{"compound": "RhY₆Se₃S₂", "space_group": "C2/m", "method": "r²SCAN", "remark": "metallic, and in good metals electrons carry most of the heat", "bulk-to-shear modulus ratio": 1.75, "vl [km s⁻¹]": 5.00, "transverse acoustic velocity [km s⁻¹]": 2.85, "average elastic wave velocity vm [km s⁻¹]": 3.16, "Debye characteristic temperature [K]": 331, "lower limit of lattice thermal conductivity [W m⁻¹ K⁻¹]": 0.73}
{"compound": "Na2PdF4", "space_group": "P21/c", "method": "r²SCAN", "bulk-to-shear modulus ratio": 2.53, "vl [km s⁻¹]": 4.10, "transverse acoustic velocity [km s⁻¹]": 2.08, "average elastic wave velocity vm [km s⁻¹]": 2.34, "Debye characteristic temperature [K]": 293, "lower limit of lattice thermal conductivity [W m⁻¹ K⁻¹]": 0.81}
{"compound": "Ca6Sb2AsP", "space_group": "P21/c", "method": "r2SCAN+rVV10", "bulk-to-shear modulus ratio": 1.94, "vl [km s⁻¹]": 4.70, "transverse acoustic velocity [km s⁻¹]": 2.59, "average elastic wave velocity vm [km s⁻¹]": 2.89, "Debye characteristic temperature [K]": 274, "lower limit of lattice thermal conductivity [W m⁻¹ K⁻¹]": 0.56}
{"compound": "Ba3Cr2MoO9", "space_group": "P63/mmc", "method": "r2SCAN+U", "bulk-to-shear modulus ratio": 1.64, "vl [km s⁻¹]": 6.31, "transverse acoustic velocity [km s⁻¹]": 3.66, "average elastic wave velocity vm [km s⁻¹]": 4.06, "Debye characteristic temperature [K]": 513, "lower limit of lattice thermal conductivity [W m⁻¹ K⁻¹]": 1.4}
{"compound": "MoGe₂", "space_group": "P6₂22", "method": "r²SCAN", "bulk-to-shear modulus ratio": 1.51, "vl [km s⁻¹]": 6.13, "transverse acoustic velocity [km s⁻¹]": 3.63, "average elastic wave velocity vm [km s⁻¹]": 4.02, "Debye characteristic temperature [K]": 485, "lower limit of lattice thermal conductivity [W m⁻¹ K⁻¹]": 1.2}
{"compound": "Pt₄Sr₅", "space_group": "Pnma", "method": "r²SCAN", "remark": "metallic, and in good metals electrons carry most of the heat", "bulk-to-shear modulus ratio": 1.96, "vl [km s⁻¹]": 2.92, "transverse acoustic velocity [km s⁻¹]": 1.61, "average elastic wave velocity vm [km s⁻¹]": 1.79, "Debye characteristic temperature [K]": 176, "lower limit of lattice thermal conductivity [W m⁻¹ K⁻¹]": 0.37}
{"compound": "Ba4N2HCl", "space_group": "R-3m", "method": "r2SCAN+rVV10", "bulk-to-shear modulus ratio": 1.94, "vl [km s⁻¹]": 3.71, "transverse acoustic velocity [km s⁻¹]": 2.05, "average elastic wave velocity vm [km s⁻¹]": 2.28, "Debye characteristic temperature [K]": 231, "lower limit of lattice thermal conductivity [W m⁻¹ K⁻¹]": 0.50}
{"compound": "WBa₅N₅", "space_group": "C2/m", "method": "r2SCAN+rVV10", "bulk-to-shear modulus ratio": 2.06, "vl [km s⁻¹]": 3.22, "transverse acoustic velocity [km s⁻¹]": 1.75, "average elastic wave velocity vm [km s⁻¹]": 1.95, "Debye characteristic temperature [K]": 197, "lower limit of lattice thermal conductivity [W m⁻¹ K⁻¹]": 0.43}
{"compound": "Ga₂Mn₂Sc₂C", "space_group": "C2/m", "method": "r²SCAN", "remark": "metallic, and in good metals electrons carry most of the heat", "bulk-to-shear modulus ratio": 1.37, "vl [km s⁻¹]": 5.83, "transverse acoustic velocity [km s⁻¹]": 3.55, "average elastic wave velocity vm [km s⁻¹]": 3.92, "Debye characteristic temperature [K]": 467, "lower limit of lattice thermal conductivity [W m⁻¹ K⁻¹]": 1.2}
{"compound": "Zn₅La₄Sr", "space_group": "P4/mmm", "method": "r²SCAN", "remark": "metallic, and in good metals electrons carry most of the heat", "bulk-to-shear modulus ratio": 1.71, "vl [km s⁻¹]": 3.62, "transverse acoustic velocity [km s⁻¹]": 2.08, "average elastic wave velocity vm [km s⁻¹]": 2.31, "Debye characteristic temperature [K]": 229, "lower limit of lattice thermal conductivity [W m⁻¹ K⁻¹]": 0.48}
{"compound": "GaSr₆Si₂", "space_group": "Immm", "method": "r²SCAN", "remark": "metallic, and in good metals electrons carry most of the heat", "bulk-to-shear modulus ratio": 1.39, "vl [km s⁻¹]": 3.81, "transverse acoustic velocity [km s⁻¹]": 2.31, "average elastic wave velocity vm [km s⁻¹]": 2.55, "Debye characteristic temperature [K]": 231, "lower limit of lattice thermal conductivity [W m⁻¹ K⁻¹]": 0.43}
{"compound": "Mg₃Li₁₂Si₄", "space_group": "I4̄3d", "method": "r²SCAN", "remark": "metallic, and in good metals electrons carry most of the heat", "bulk-to-shear modulus ratio": 1.03, "vl [km s⁻¹]": 7.77, "transverse acoustic velocity [km s⁻¹]": 5.05, "average elastic wave velocity vm [km s⁻¹]": 5.54, "Debye characteristic temperature [K]": 654, "lower limit of lattice thermal conductivity [W m⁻¹ K⁻¹]": 1.6}